DFT results

compound; symmetry; theory; result
LaNiSi; I4_1md, No. 109; DFT (r2SCAN); average energy of a set of vacancies 1.95 eV
Mg19TiO20; Cmmm, No. 65; DFT (r2SCAN); volume per atom 9.4 Å^3/atom
PtSbI; P4_2/mmc, No. 131; r2SCAN+rVV10; total magnetic moment per atom 0.00 μ_B/atom
Ca2Be3SnAs4; R-3m, No. 166; hybrid DFT (HSE06); theoretical E_g^dir 1.15 eV
Pd3Pt3BBi2; P-62m, No. 189; DFT (r2SCAN); volume per atom 16.6 Å^3/atom
Mg5TeSe3S; R3m, No. 160; r2SCAN+rVV10; formation energy -1.39 eV/atom
BaPbSeBrF; P4/nmm, No. 129; optB86b-vdW; "mass density 6.31 g/cm3; energy relative to the most stable decomposition products 50 meV/atom"
CsHf2N3; I4/mmm; hybrid DFT (HSE06); theoretical E_g^dir 2.21 eV